Computed values

crystal  case  method  remark  oxygen-17 quadrupolar coupling C_Q [MHz]
a-InGaZnO4  O atom (bonded to 2 In and 1 Zn at 1.91 to 2.06 Å), defect-free, quenched sample 1  LAK on r2SCAN geometries  such values missed their lab check; a learned potential made the glass  5.59